Simulation summary

Compound	Symmetry	System	Theory	Remark	Result
Y₃Ir₃Sn	#63	-	r2SCAN	-	shear modulus 33 GPa; Young modulus 90 GPa
SrMgCdP₂(100) surface	#12	-	PBEsol	-	E_surf 0.67 J m⁻²
SnTaS₃	#1	-	RPBE	on (001)	RPBE potential of zero charge U_PZC 0.55 V; Cdl (RPBE) 12.2 μF/cm²
CaMgTeSe	#11	-	r²SCAN+rVV10	-	cell volume per atom 25.9 Å³/atom
La₄NiBi₂(110) surface	#122	non-spin-polarized	PBEsol	-	E_surf 0.88 J m⁻²
BeP₂	#141	-	r²SCAN+rVV10	-	cell volume per atom 15.6 Å³/atom
Bi₂SiO₄S	#29	-	HSE06	-	formation energy per atom -1.60 eV/atom
Co₂Sn₃	#15	-	r2SCAN	-	theoretical band-gap energy 0.00 eV
RbPSeS₂	#71	-	r²SCAN+rVV10	-	crystal density 3.12 g/cm3; energy above the convex hull of competing phases 7 meV per atom; cohesive energy of the solid 3.40 eV/atom
Ba₄Cu₃O₆Se	#229	ion: O, by: vacancy, directions: 3	a search for hops corrected in HSE06 (with a learned potential, which alone relaxed some or all structures)	-	V_O diffusion barrier E_mig for transport in all three directions at the HSE06 level 0.53 eV
SrB₂O₄	#60	N incorporated on the O sublattice (N_O)	r²SCAN, against HSE06's band edges	-	donor ionisation energy (EC − ED) 6.12 eV; acceptor ionisation energy (EA − EV) 3.02 eV; deepest-level depth for N 3.02 eV
Na3Si2B6	P-3m1	-	r2SCAN	-	mean specific surface energy of the Wulff polyhedron 0.64 J m⁻²; Wulff area ratio A_{hkl}/A_total for the dominant form 70 %; flatness of the Wulff construction 4.24; elongation of the equilibrium morphology 1; equilibrium crystal shape (ECS) sphericity Ψ 0.64; energy of formation of a 5 nm nanocrystal -0.010 eV/atom